Computed values

| Crystal | Symmetry | System | Functional | Result | measured |
|---|---|---|---|---|---|
| orthorhombic SnCuAg2 | Pmm2 | - | MACE-MPA-0 (machine-learned potential) | cell volume per atom 18 Å3/atom | - |
| orthorhombic Au4V2HfSi4 | Immm | - | GGA-PBE | cell parameter a 3.916 Å; b-axis lattice constant 6.692 Å; unit cell dimension c 14.00 Å | - |
| Ga | Cmce | +2% uniaxial strain along [010], other dimensions held | PW91 | calculated electronic band gap 0.0 eV | unstrained Ga (Cmce): band gap = 0 eV (a metal, no gap) |
| orthorhombic GeZrO3 | Pnma | - | MACE-MPA-0 (machine-learned potential) | heat of formation -2.4 eV/atom | - |